With r2SCAN, we obtain for GB diffusion of Cu in the Σ5 (310)[001] symmetric tilt GB of fcc Ir (remark: this method missed its lab check) an energy of Cu in the substitutional position above its ground-state configuration there of 0.00 eV, an energy of substitutional Cu paired with an Ir-site vacancy, relative to the lowest-energy Cu state there of 1.29 eV and a relative energy of the Cu interstitial or interstitialcy, referenced to the most stable Cu state there of 0.52 eV.